Calculated properties

According to GGA-PBE, Sn2Ag5Pd (Pmm2, no. 25) ((100) biaxial strain, ε_∥ = +3%, ε_⊥ = 0) (remark: doubtful) has an electronic density of states near the Fermi level (within about 0.2 eV) of 0.291 states/eV per atom and a total energy per atom referenced to zero strain of 17.62 meV atom⁻¹.
At the AM05 level, ZnCdCaSe3 (P3m1, no. 156) shows a calculated smallest valence-to-conduction band gap at the same k-point of 0.985 eV.